Computed values

crystal  case  theory  min. Ti-N bond distance [Å]  distance from Ti to its farthest bonded N neighbor [Å]  r(Ti_surf–S_ads) [Å]
bare TiN(100)  surface Ti atom (bonded to 5 N, and to S of the adsorbate; 0.1 Å below the adsorbate-free surface's top heavy atom) beside intact adsorbed PhSH, coverage 0.86 per nm²  r²SCAN+rVV10  2.06  2.13  2.71